{"formula": "In4Y2CaSr", "sg": "R-3m, no. 166", "xc": "r²SCAN", "C_abs/V of a small sphere in water (400–700 nm) [μm²/μm³]": 15, "C_abs/V of a small sphere in water (700–1350 nm) [μm²/μm³]": 6.6}
{"formula": "FeRh5Pd2", "sg": "I4/mmm", "xc": "r²SCAN", "C_abs/V of a small sphere in water (400–700 nm) [μm²/μm³]": 8.3, "C_abs/V of a small sphere in water (700–1350 nm) [μm²/μm³]": 1.9}
{"formula": "Al2Ti4CN", "sg": "P-3m1, no. 164", "xc": "r²SCAN", "C_abs/V of a small sphere in water (400–700 nm) [μm²/μm³]": 14, "C_abs/V of a small sphere in water (700–1350 nm) [μm²/μm³]": 6.2}
{"formula": "AlZn11Hf", "sg": "C2/m, no. 12", "xc": "r²SCAN", "C_abs/V of a small sphere in water (400–700 nm) [μm²/μm³]": 7.0, "C_abs/V of a small sphere in water (700–1350 nm) [μm²/μm³]": 3.3}
{"formula": "Ga2RuMg", "sg": "Cmcm, no. 63", "xc": "r²SCAN", "C_abs/V of a small sphere in water (400–700 nm) [μm²/μm³]": 16, "C_abs/V of a small sphere in water (700–1350 nm) [μm²/μm³]": 4.3}
{"formula": "Zn2Au3Sr", "sg": "P6/mmm, no. 191", "xc": "r²SCAN", "C_abs/V of a small sphere in water (400–700 nm) [μm²/μm³]": 35, "C_abs/V of a small sphere in water (700–1350 nm) [μm²/μm³]": 2.0}
{"formula": "Pd2PtZn", "sg": "P4/mmm", "xc": "r²SCAN", "C_abs/V of a small sphere in water (400–700 nm) [μm²/μm³]": 16, "C_abs/V of a small sphere in water (700–1350 nm) [μm²/μm³]": 4.1}
{"formula": "GaIr2BaSi", "sg": "P4/nmm, no. 129", "xc": "r²SCAN", "C_abs/V of a small sphere in water (400–700 nm) [μm²/μm³]": 16, "C_abs/V of a small sphere in water (700–1350 nm) [μm²/μm³]": 5.5}